Ir(100) slab with adsorbed atomic C by rev-vdW-DF2 (remark: this method missed its lab check) → formation energy referenced to gas-phase CH4 and H2 0.90 eV
CHOH adsorbed on Ru(0001) precovered with 2.5 acac per nm², 1.59 nm² cell, acac: acetylacetonate by r2SCAN+rVV10//rev-vdW-DF2 (remark: the same calculation in rev-vdW-DF2 missed its lab check on clean surfaces) → formation energy E_f with respect to gaseous CH4, H2O and H2 1.13 eV